Computed values

We ran r2SCAN on Pd₂CuSn in Fm3̄m and found that its formation energy from the elements is -0.39 eV atom⁻¹.